glassy AsSbTeSe (atomic ratio As:Sb:Te:Se = 25:5:28.7:41.3) by a learned potential → density (d) 4.864 g cm⁻³, number density n 31.145 atoms/nm³, average coordination number Z 2.364
amorphous Si62B38 oxynitride with 54% N by r2SCAN+rVV10 (remark: a learned potential made the glass) → mass per unit volume 2.467 g cm⁻³, Young's modulus (Y) 124.430 GPa, average cation coordination number 3.587, bond length (mean) 1.613 Å, formation energy per atom (E_form) -1.735 eV per atom
amorphous Ti63Hf27Mg10 oxide by r2SCAN+rVV10 (remark: a learned potential made the glass) → mass per unit volume 5.578 g cm⁻³, Young's modulus (Y) 128.390 GPa, average cation coordination number 5.837, bond length (mean) 2.003 Å, formation energy per atom (E_form) -3.398 eV per atom
amorphous Ge36As30Te34 by r2SCAN+rVV10 (remark: a learned potential made the glass) → volumetric mass density 5.29 g cm⁻³
melt-quenched amorphous FeCoB (atomic ratio Fe:Co:B = 79:7:14) by r2SCAN (remark: a learned potential made the glass; some cells are partly ordered) → volumetric mass density 7.52 g cm⁻³
glassy Al–Hf–Mg–O (18 at.% Al, 12.5 at.% Hf, 8.6 at.% Mg and 60.8 at.% O) by r2SCAN+rVV10 (remark: a learned potential made the glass) → mass per unit volume 5.563 g cm⁻³, Young's modulus (Y) 140.197 GPa, average cation coordination number 5.136, bond length (mean) 1.965 Å, formation energy per atom (E_form) -3.351 eV per atom
glassy Mg–Si–Al–O (23.2 at.% Mg, 15.8 at.% Si, 2.5 at.% Al and 58.5 at.% O) by a learned potential → density (d) 2.731 g cm⁻³, number density n 81.791 atoms/nm³, average cation coordination number 4.511
glassy GeSbTe (atomic ratio Ge:Sb:Te = 24:8:68) by r2SCAN+rVV10 (remark: a learned potential made the glass) → volumetric mass density 5.49 g cm⁻³
glassy InGeTe (atomic ratio In:Ge:Te = 18:25:57) by r2SCAN+rVV10 (remark: a learned potential made the glass) → mass per unit volume 5.626 g cm⁻³, Young's modulus (Y) 26.784 GPa, average atomic coordination 3.153, bond length (mean) 2.798 Å, formation energy per atom (E_form) -0.113 eV per atom
glassy Zr–W–Ta–O (21.2 at.% Zr, 6.4 at.% W, 3.1 at.% Ta and 69.3 at.% O) by r2SCAN+rVV10 (remark: a learned potential made the glass) → mass per unit volume 6.050 g cm⁻³, Young's modulus (Y) 102.198 GPa, average cation coordination number 6.152, bond length (mean) 2.069 Å, formation energy per atom (E_form) -3.223 eV per atom
glassy GeTeSe (atomic ratio Ge:Te:Se = 13:38:49) by r2SCAN+rVV10 (remark: a learned potential made the glass) → mass per unit volume 4.902 g cm⁻³, Young's modulus (Y) 16.438 GPa, average atomic coordination 2.340, bond length (mean) 2.533 Å, formation energy per atom (E_form) -0.017 eV per atom
glassy GeSiTe (atomic ratio Ge:Si:Te = 21:5:74) by a learned potential → density (d) 5.185 g cm⁻³, number density n 28.110 atoms/nm³, average coordination number Z 2.638
glassy Si–Ca–O (27.3 at.% Si, 9.1 at.% Ca and 63.6 at.% O) by r2SCAN+rVV10 (remark: a learned potential made the glass) → volumetric mass density 2.55 g cm⁻³
amorphous Fe52P22Co18B8 by r2SCAN (remark: a learned potential made the glass) → volumetric mass density 7.05 g cm⁻³
glassy Hf–La–O–N (21.9 at.% Hf, 19.4 at.% La, 29.9 at.% O and 28.7 at.% N) by r2SCAN+rVV10 (remark: a learned potential made the glass) → mass per unit volume 7.962 g cm⁻³, Young's modulus (Y) 104.906 GPa, average cation coordination number 5.794, bond length (mean) 2.315 Å, formation energy per atom (E_form) -2.675 eV per atom
glassy Hf–Y–Mg–O (28 at.% Hf, 3.9 at.% Y, 3.2 at.% Mg and 65 at.% O) by r2SCAN+rVV10 (remark: a learned potential made the glass) → volumetric mass density 8.51 g cm⁻³
glassy AsSeS (atomic ratio As:Se:S = 6:68:26) by r2SCAN+rVV10 (remark: a learned potential made the glass) → mass per unit volume 3.686 g cm⁻³, Young's modulus (Y) 10.625 GPa, average atomic coordination 2.053, bond length (mean) 2.294 Å, formation energy per atom (E_form) 0.085 eV per atom
glassy GeTeS (atomic ratio Ge:Te:S = 23:9.2:67.8) by a learned potential → density (d) 2.722 g cm⁻³, number density n 32.632 atoms/nm³, average coordination number Z 2.477
glassy Ti–Nb–O (21.5 at.% Ti, 10.1 at.% Nb and 68.4 at.% O) by r2SCAN+rVV10 (remark: a learned potential made the glass) → volumetric mass density 4.12 g cm⁻³
amorphous Ge44Sb14Se29Te13 by r2SCAN+rVV10 (remark: a learned potential made the glass) → volumetric mass density 5.21 g cm⁻³
glassy Hf–Al–La–O (16.8 at.% Hf, 12.5 at.% Al, 7.3 at.% La and 63.4 at.% O) by r2SCAN+rVV10 (remark: a learned potential made the glass) → mass per unit volume 6.994 g cm⁻³, Young's modulus (Y) 124.116 GPa, average cation coordination number 5.905, bond length (mean) 2.124 Å, formation energy per atom (E_form) -3.587 eV per atom
amorphous Ti54Nb28Ta18 oxide by r2SCAN+rVV10 (remark: a learned potential made the glass) → mass per unit volume 4.947 g cm⁻³, Young's modulus (Y) 105.242 GPa, average cation coordination number 5.667, bond length (mean) 1.943 Å, formation energy per atom (E_form) -3.108 eV per atom
glassy In₂₂.₅Zn₉.₂Sn₈.₄O₅₉.₈ by r2SCAN+rVV10 (remark: a learned potential made the glass) → mass per unit volume 6.643 g cm⁻³, Young's modulus (Y) 108.564 GPa, average cation coordination number 5.381, bond length (mean) 2.109 Å, formation energy per atom (E_form) -1.728 eV per atom
glassy Sn–In–Ga–Zn–O (17.5 at.% Sn, 8.6 at.% In, 7.4 at.% Ga, 3.7 at.% Zn and 62.8 at.% O) by r2SCAN+rVV10 (remark: a learned potential made the glass) → mass per unit volume 6.275 g cm⁻³, Young's modulus (Y) 120.200 GPa, average cation coordination number 5.393, bond length (mean) 2.047 Å, formation energy per atom (E_form) -1.784 eV per atom
glassy Si–La–O (24.6 at.% Si, 10.5 at.% La and 64.9 at.% O) by a learned potential → density (d) 3.531 g cm⁻³, number density n 66.655 atoms/nm³, average cation coordination number 4.871
glassy Zr₂₂.₃Hf₁₁O₆₆.₇ by r2SCAN+rVV10 (remark: a learned potential made the glass) → mass per unit volume 6.859 g cm⁻³, Young's modulus (Y) 139.741 GPa, average cation coordination number 6.525, bond length (mean) 2.124 Å, formation energy per atom (E_form) -3.682 eV per atom
glassy Ta–Ti–Nb–O (14.9 at.% Ta, 9 at.% Ti, 6 at.% Nb and 70.1 at.% O) by r2SCAN+rVV10 (remark: a learned potential made the glass) → volumetric mass density 5.82 g cm⁻³
glassy Hf–Nb–Zr–O (17.2 at.% Hf, 12.5 at.% Nb, 1.6 at.% Zr and 68.8 at.% O) by r2SCAN+rVV10 (remark: a learned potential made the glass) → mass per unit volume 7.262 g cm⁻³, Young's modulus (Y) 121.531 GPa, average cation coordination number 6.269, bond length (mean) 2.068 Å, formation energy per atom (E_form) -3.349 eV per atom
glassy Nb–Pb–Ba–O (20 at.% Nb, 7.7 at.% Pb, 7.4 at.% Ba and 65 at.% O) by r2SCAN+rVV10 (remark: a learned potential made the glass) → mass per unit volume 5.511 g cm⁻³, Young's modulus (Y) 44.397 GPa, average cation coordination number 5.981, bond length (mean) 2.295 Å, formation energy per atom (E_form) -2.764 eV per atom
glassy Hf–Ti–Sc–O (12.3 at.% Hf, 12 at.% Ti, 10.9 at.% Sc and 64.9 at.% O) by r2SCAN+rVV10 (remark: a learned potential made the glass) → mass per unit volume 6.027 g cm⁻³, Young's modulus (Y) 133.653 GPa, average cation coordination number 6.090, bond length (mean) 2.061 Å, formation energy per atom (E_form) -3.611 eV per atom
glassy Sn–Zn–W–O (16.9 at.% Sn, 12 at.% Zn, 6.3 at.% W and 64.8 at.% O) by r2SCAN+rVV10 (remark: a learned potential made the glass) → volumetric mass density 6.41 g cm⁻³
amorphous Si76Al24 oxynitride with 16% N by r2SCAN+rVV10 (remark: a learned potential made the glass) → volumetric mass density 2.61 g cm⁻³